First-principles data

A Ga atom (with a share of the trapped electrons; neighbours O at 1.84, 1.94 and 2.07 Å; nearest metal Ga at 2.45 Å; 1.44 Å from the defect) at an O vacancy (charge 0; the missing O was bonded to 1 In and 2 Ga; nearest metals Ga at 1.4 Å, Ga at 1.6 Å, In at 2.6 Å, In at 3.8 Å and In at 3.9 Å) in amorphous ternary oxide containing indium and gallium in a mole ratio of 1 to 1 was studied in LAK ΔSCF on r2SCAN geometries (remark: not checked against measurements; a learned potential made the glass), where its core-level Ga 2p binding-energy shift (relative to its element's mean in the defect-free film) equals -0.15 eV.
A surface Ru atom (bonded to O and 9 Ru, and to O of the adsorbate; 1.1 Å below the adsorbate-free surface's top heavy atom; one of 6 alike) beside intact adsorbed RuO4 on O-precovered Ru(0001) (0.25 ML, hcp sites, 2×2) (at a coverage of 0.99/nm²) was studied in PBEsol ΔSCF on r2SCAN+rVV10 geometries (remark: its lab check passed, but had no case like this; partly dissociated, with a bond stretched by over 18%; at best metastable, as a reacted form is lower), where its core-level Ru 3d5/2 binding energy (from the Fermi level, calibrated to one measured line) equals 280.24 eV and its core-level Ru 3d5/2 binding-energy shift (relative to the substrate's own line) equals 0.24 eV.
oxygen vacancy with 2 incorporated hydrogen atoms near the interface of amorphous HfO2 on amorphous InGa3Zn2O8 (2.5 Å deep in a-InGa3Zn2O8, measured from interface 1) was studied in HISS (remark: one site in one model; includes a wider rearrangement of the stack; a lower structure may be missing; not checked against measurements), where its binding energy (positive if bound) relative to 2 free H atoms (charge +2 before and after) equals 5.99 eV.
the gas-phase reaction Al(CH3)3 + Si(O)(OSiH3)2 → Al(OSi(CH3)(OSiH3)2)(CH3)2 (second reactant: a molecular model of a silanone, which is an Si=O; surface modeled: silica) was studied in ωB97X-D3(BJ) (remark: the new group bends back onto the metal, which a surface may not allow), where its reaction entropy at 298 K and 1 bar equals -192.4 J/(mol K) and its zero-point contribution to the reaction enthalpy equals 13.6 kJ/mol.